Calculated properties

PBEsol predicts that interstitial O at the Σ3 (112)[1-10] symmetric tilt grain boundary in CsCl-type IrAl (one solute atom per 0.88 nm²) (remark: not checked against measurements) has an interstitial segregation energy from bulk IrAl at the lowest-energy segregation site (negative if exothermic) of -1.64 eV.